First-principles data

compound, space group, system, theory, result
TaS2, R-3m, -1% axial strain in the [0001] direction, r2SCAN+D3(BJ), D(E) averaged from about 0.2 eV below to about 0.2 eV above E_F 0.510 states/eV per atom; strain energy per atom 0.392 meV/atom; axial stress under uniaxial loading (tensile positive) -0.558 GPa
WSnS2Se2, Pm, under 4 GPa pressure, rVV10, D(E) averaged from about 0.2 eV below to about 0.2 eV above E_F 0.246 states/eV per atom